Simulation summary

According to HSE06 (relaxed in HSE06) + transition-state theory with r2SCAN prefactors, V_O + 1H defect complex in low-density a-InGaZnO4, ρ = 5.24 g cm⁻³ (mean across sites) (remark: a learned potential made the glass; not checked against measurements) has a log10 of the lowest-barrier hop's rate per second (charge +1, from H on metal to a hydroxyl, at 100 °C) of -3.5, a log10 of the lowest-barrier hop's rate per second (charge +1, from H on metal to a hydroxyl, at 250 °C) of 1.3 and a log10 of the lowest-barrier hop's rate per second (charge +1, from H on metal to a hydroxyl, at 400 °C) of 4.0.